barium platinum antimonide BaPt2Sb2 (C2/m), (110) face, slab thickness = 4.8 Å; HSE; WF: 3.24 eV
gamma-Nb4N3 (I4/mmm), Mg substituting for Nb (5-fold site), 25% Mg; HSE; electronic DOS in a window of about ±0.4 eV centered on the Fermi energy: 0.194 states/eV per atom
CdAg2GeSe2Te2 (C2), Mg replacing Ag (MgAg), 1/8 substitution; r²SCAN; unit-cell edge length a: 13.76 Å; unit-cell parameter b: 6.178 Å; cell length c: 6.148 Å; mean dopant-site bond length (CN = 4): 2.699 Å; relative change in volume per atom: 0.954 %
Sc-Ag-Al compound Sc2AgAl2 (P4/mbm); r²SCAN; unit-cell edge length a: 6.725 Å; cell length c: 4.336 Å
CuY6Se3S2 (C2/m), (010) face, slab thickness = 11.9 Å; HISS; WF: 2.56 eV
Sr-Mg-Al compound SrMg6Al2 (P4/mmm), neutral Mg vacancy (VMg) (site 2 of 3), 72-atom supercell, referenced to the pure elements; GGA-PBEsol; defect formation enthalpy ΔHf: 0.88 eV
Mg2SeI2 (P-3m1); r2SCAN+D3(BJ); unit-cell edge length a: 4.010 Å; cell length c: 10.11 Å; density: 4.500 g/cm³; average nearest-neighbour interatomic distance: 2.820 Å; mean interatomic distance between iodine and its 3 nearest neighbouring atoms: 2.879 Å
Ga5In3Se5S3 (P3m1); r2SCAN+D4; calculated largest energy gap near the Fermi level: 1.272 eV; calculated HOMO-LUMO energy gap ΔEHL: 1.272 eV
magnesium aluminum bismuth oxide Mg2AlBiO6 (R3), neutral Mg vacancy (VMg) (site 2 of 2), periodic cell with 40 atoms; mBEEF; total magnetic moment per cell: 2 μ_B; maximum site-projected spin moment: 0.381 μ_B
rubidium cobalt nickel sulfide Rb2Co2NiS4 (Fmmm), (110) face, slab thickness = 9.8 Å; r²SCAN; average nearest-neighbour interatomic distance: 2.414 Å; slab thickness between the outermost nuclei: 8.322 Å; minimum nearest-neighbour distance: 2.117 Å
copper silicide Cu2Si (P-62m), (10-10) face, slab thickness = 9.9 Å; HSE; calculated E_gap: 0.00 eV
Ca-Cu-Sn compound CaCuSn (P4/nmm), (100) face, slab thickness = 6.7 Å; HSE; WF: 3.59 eV